Calculations on the (100) surface of ScSbTe (I4/mmm) (4.1 Å film) with DFT-r2SCAN yield an ionization potential of 5.1 eV.